Simulation summary

BaCd3Ge2 in P6/mmm; r2SCAN; crystal density: 6.73 g/cm^3; formation energy with respect to competing phases: 227 meV/atom; cohesive energy: 2.30 eV/atom; N(E_F): 0.45 per eV per atom
monoclinic LiGaF4 in P2/c, No. 13; r2SCAN; crystal density: 4.10 g/cm^3; cohesive energy: 4.33 eV/atom
tetragonal CsSb in I4/mmm, No. 139; r2SCAN+rVV10; crystal density: 5.05 g/cm^3; formation energy with respect to competing phases: 18 meV/atom; cohesive energy: 2.39 eV/atom; N(E_F): 0.61 per eV per atom; vs experiment: CsSb (P212121): density = 4.58 g/cm³ (X-ray)
hexagonal RaSn5 in P6/mmm, No. 191; r2SCAN; crystal density: 7.17 g/cm^3; formation energy with respect to competing phases: 66 meV/atom; cohesive energy: 3.20 eV/atom; N(E_F): 0.48 per eV per atom
cubic PaH2 in Fm-3m, No. 225, no spin; r2SCAN; crystal density: 10.58 g/cm^3; cohesive energy: 3.87 eV/atom; N(E_F): 2.478 per eV per atom
triclinic CuSb5S8 in P-1, No. 2; r2SCAN+rVV10; crystal density: 4.64 g/cm^3; formation energy with respect to competing phases: 24 meV/atom; cohesive energy: 3.35 eV/atom
rhombohedral Zn2InSbO6 in R3, No. 146; r2SCAN; crystal density: 6.79 g/cm^3; formation energy with respect to competing phases: 13 meV/atom; cohesive energy: 4.17 eV/atom
orthorhombic YIrC in Pmmm, No. 47; r2SCAN+rVV10; crystal density: 9.87 g/cm^3; formation energy with respect to competing phases: 49 meV/atom; cohesive energy: 7.14 eV/atom; N(E_F): 0.46 per eV per atom
cubic Zr8P7 in Fm-3m, No. 225; r2SCAN; crystal density: 5.41 g/cm^3; formation energy with respect to competing phases: 90 meV/atom; cohesive energy: 6.03 eV/atom; N(E_F): 0.66 per eV per atom
rhombohedral LiNb2Se4 in R-3m, No. 166; r2SCAN+rVV10; crystal density: 6.06 g/cm^3; formation energy with respect to competing phases: 22 meV/atom; cohesive energy: 4.86 eV/atom; N(E_F): 0.47 per eV per atom
orthorhombic PbI2 in Pnnm, No. 58; r2SCAN+rVV10; crystal density: 5.84 g/cm^3; formation energy with respect to competing phases: 42 meV/atom; cohesive energy: 2.69 eV/atom; vs experiment: PbI2 (P-3m1): cohesive energy = 2.02 eV per atom (heats of formation); PbI2 (hexagonal (brucite type), P-3m1): density = 6.16 g/cm³
cubic Na3MoO4Cl in P-43m, No. 215; r2SCAN; crystal density: 2.77 g/cm^3; formation energy with respect to competing phases: 105 meV/atom; cohesive energy: 4.49 eV/atom
tetragonal BiOAt in P4/nmm, No. 129; r2SCAN+rVV10; crystal density: 9.36 g/cm^3; formation energy with respect to competing phases: -25 meV/atom
trigonal TbPd2P2 in P-3m1, No. 164; r2SCAN; crystal density: 8.05 g/cm^3; formation energy with respect to competing phases: 42 meV/atom; N(E_F): 0.50 per eV per atom
tetragonal Mg2Ga2Al in P4/mbm, No. 127; PBEsol; crystal density: 3.78 g/cm^3; N(E_F): 0.37 per eV per atom
monoclinic AgCuO2 in C2/m, No. 12; PBEsol; crystal density: 7.12 g/cm^3; N(E_F): 0.32 per eV per atom
hexagonal TcSi in P-6m2, No. 187; PBEsol; crystal density: 7.58 g/cm^3; N(E_F): 0.29 per eV per atom; vs experiment: TcSi (P213): density = 7.848 g/cm³ (X-ray)
HfCuGe2 in P4/nmm; r2SCAN; crystal density: 9.96 g/cm^3; formation energy with respect to competing phases: -3 meV/atom; cohesive energy: 4.92 eV/atom; N(E_F): 0.36 per eV per atom
AgO in P21/c; r2SCAN; crystal density: 7.60 g/cm^3; cohesive energy: 3.01 eV/atom; vs experiment: density = 7.483 g/cm³ (298 K)
hexagonal Li8TiS6 in P63cm, No. 185; r2SCAN; crystal density: 1.80 g/cm^3; formation energy with respect to competing phases: 19 meV/atom; cohesive energy: 3.84 eV/atom
rock-salt AgBr in Fm-3m, No. 225; optB86b-vdW; crystal density: 6.56 g/cm^3; formation energy with respect to competing phases: -29 meV/atom; vs experiment: density = 6.47 g/cm³ (single crystal, 293 K)
orthorhombic ThBi2Te in Cmcm, No. 63; vdW-DF-cx; crystal density: 10.13 g/cm^3; formation energy with respect to competing phases: 24 meV/atom; N(E_F): 0.21 per eV per atom
tetragonal NaAlSe2 in I4/mcm, No. 140; r2SCAN; crystal density: 3.74 g/cm^3; formation energy with respect to competing phases: 24 meV/atom; cohesive energy: 3.64 eV/atom
LiAlBr4 in I-4; r2SCAN; crystal density: 3.07 g/cm^3; formation energy with respect to competing phases: -46 meV/atom; cohesive energy: 3.21 eV/atom